1. hydroxylated monoclinic HfO2(-111) surface (2.3 terminal OH/nm², 2.3 bridging OH/nm²), S atom (in C2H5S; bonded to C, and to 2 Hf of the surface) of the adsorbed product of the step OH* + EtSH → SEt* + H2O, 0.76 nm⁻² coverage: HSE06 ΔSCF on r2SCAN+rVV10 geometries (remark: its lab check passed, but had no case like this; the product may have lower forms) core-level S 2p3/2 binding energy (from the vacuum level of the adsorbate-free surface, calibrated to one measured line) 166.61 eV
2. alpha-quartz silicon dioxide, sulfur interstitial migration, path: the lowest for long-range travel along one line, charge 0: GGA-PBEsol (remark: a rival form or path lies close; not checked against measurements) lowest principal value of the saddle's elastic dipole less the ground state's orientation average (positive if it expands the crystal) -4.2 eV, middle principal value of the saddle's elastic dipole less the ground state's orientation average (positive if it expands the crystal) -2.0 eV, highest principal value of the saddle's elastic dipole less the ground state's orientation average (positive if it expands the crystal) 0.6 eV
3. gas-phase dissociative ionization e⁻ + Sb(OEt)2 → Sb(OEt) + OEt⁺ (rearranged) + 2 e⁻: r2SCAN-D4//ωB97X-D3(BJ) (remark: not checked against measurements) thermochemical threshold energy at 0 K 9.12 eV
4. Br-atom loss on electron ionization of gaseous SiOFBr (products: SiOF⁺ + Br + 2 e⁻): B2GP-PLYP-D3(BJ)//ωB97X-D3(BJ) (remark: not checked against measurements) thermochemical threshold energy at 0 K 13.65 eV
5. one W atom on free-standing monolayer 1H-MoTe2 with O in place of one Te of the upper face, where it lands from below: r2SCAN+rVV10 Bader charge of W 0.32 e, Hirshfeld moment of W 3.98 μB, net spin moment 6 μB, shortest W-Te distance 2.68 Å
6. HfCp(NMe2)3 adsorbed on TiN(111), with a full layer of O in the places of the next N, and H on one O in three, molecularly adsorbed at 0.62 per nm²: r2SCAN+rVV10 (remark: an idealized termination; at best metastable, as a reacted form is lower in r2SCAN+rVV10) net Bader charge on the adsorbate 0.03 e, work function change on adsorption -0.01 eV
7. the reaction Rh(CO)4* → Rh(CO)3* + CO* on Rh(111): RPBE//rev-vdW-DF2 (remark: this method puts whole depositions too far uphill; a ligand is bound by another atom than usual) reaction energy (each species adsorbed separately) -0.40 eV
8. gaseous HfI(NMe2)⁻, anion of: (dimethylamido)iodohafnium: ωB97M-V//ωB97X-D3(BJ) ground-state spin multiplicity 2
9. Cl replacing Si at the (114)[1-10] STGB in C11b MoSi2, substitutional at a Si site 0.7 Å from the GB plane, one solute per 0.81 nm²: r²SCAN (remark: not checked against measurements) segregation energy from a substitutional site in bulk MoSi2 (negative if bound) -1.10 eV
10. product-side complex on the gas-phase silylation pathway from AlCl3 + SiH4 to Al(SiH3)Cl2 + HCl, S = 0: r2SCAN-D4//ωB97X-D3(BJ) (remark: not checked against measurements) enthalpy at 298 K relative to the separated reactants 111.1 kJ/mol
11. isolated TiO2(100) slab of 8 cation layers cleaved from bulk anatase (I41/amd), (2×1) cell, NH-for-O substitution at a coverage of 4 per 72 Å² on each side: r2SCAN on r2SCAN+rVV10 geometries (remark: not checked against measurements; sensitive to the arrangement of H) magnitude of the difference between its faces' vacuum levels 0.00 eV
12. lanthanum-doped wurtzite GaN (8.33% of cation sites), zero pressure, single Ga44La4N48 SQS realization, lowest switching path found with all atoms free to move independently, 48 f.u.: r2SCAN+rVV10 (remark: not checked against measurements) switching barrier 88.3 meV per formula unit
13. silicon (Si), Zn_Si-C_Si complex, charge 0, spin 1, about C3v symmetry, nucleus: Si with 3 Si at 2.35 Å and 1 Zn at 2.55 Å, with the most spin, mean of 3 alike: HSE (remark: the isotropic part lacks core polarization) isotropic ²⁹Si hyperfine coupling a -59.1 MHz, axial ²⁹Si hyperfine coupling b (A∥ = a + 2b) -16.9 MHz
14. gaseous IrFCl3, name: trichlorofluoroiridium: ωB97M-V//ωB97X-D3(BJ) electronic energy of the doublet relative to the quartet 0.44 eV
15. diffusion of the interstitial O along the Σ3 (112)[1-10] symmetric tilt grain boundary in CsCl-type RhAl: RPBE (remark: not checked against measurements) segregation energy from the same defect in bulk RhAl (negative if bound) -1.56 eV
16. B-tantalum(V) oxide, Al_i center: DD-RSH-CAM (remark: this charge state isn't settled) distance from the Al atom to its nearest neighbour, O (charge +3) 1.84 Å, distance from the Al atom to its nearest neighbour, O (charge +2) 1.83 Å